Computed values

r²SCAN+U gives MoP2O7 [Pa-3] a crystal density of 3.16 g/cm^3.
r²SCAN predicts that rhombohedral yttrium oxide chloride (YOCl) [R-3m, rhombohedral] has a crystal density of 3.91 g/cm^3.
HSE06 gives cubic Tl2TcCl6 [Fm-3m, cubic] a computed direct band gap of 3.07 eV.
r²SCAN predicts that t-lanthanum orthovanadate has a crystal density of 4.62 g/cm^3 and a cohesive energy per atom of 6.61 eV atom⁻¹.